1. NiCuAl3 (space group P3m1), Ge substituting for Al (next to 6 Al, 2 Cu and 3 Ni), 1 in 18: PBE substitutional energy 0.78 eV
2. K5Te3 (space group P-1, #2), substitutional P impurity at the Te site (10-fold site), 1 in 12: revPBE (remark: doubtful: it includes the strain energy of another functional's geometry) substitutional energy 2.51 eV